r²SCAN with HSE06 band edges predicts that an O-on-As substitution in As2CuGa3Se2 (space group P-4m2) (at the allowed chemical potentials that minimize its formation energy) (remark: further charges may be stable) has a formation energy with Fermi level at valence band top (charge -1) of 2.99 eV.

r²SCAN with HSE06 band edges predicts that Cu vacancy in CaCuP (space group P63/mmc) (in the growth that favours it most) has a formation energy with Fermi level at valence band top (charge 0) of -0.06 eV and a formation energy with Fermi level at valence band top (charge -1) of -0.05 eV.